Simulation summary

When Pd2FeCr2 (space group Cmcm) is calculated with PBEsol, the bulk modulus is 201 GPa.
When RuPdSrGe2 (space group I-4m2) is calculated with PBEsol, the energy of formation is -0.63 eV per atom.
We ran PBEsol+SOC on CoO (space group Cmc21) and found that its net moment is 0.00 μB per atom.
When Zn2CdBeSe4 (space group Cm) is calculated with r2SCAN, the volume is 22.7 Å³ per atom.
We ran HSE06 on C15 LaRh2 (space group Fd-3m) and found that its energy of formation is -0.83 eV per atom.
We ran HSEsol on MgIn2 (space group I4/mcm) (remark: without LO-TO splitting) and found that its top optical phonon is 301 cm⁻¹.
When InGa3P2Bi2 (space group Amm2) is calculated with WC, the density of states within about 0.4 eV of the Fermi level is 0.128 states/eV per atom.
We ran CHGNet 0.3.0 (machine-learned potential) on D022 Pd3Ta (space group I4/mmm) (under biaxial strain of +1.5% in the (001) plane) (remark: without LO-TO splitting) and found that its top optical phonon is 143 cm⁻¹.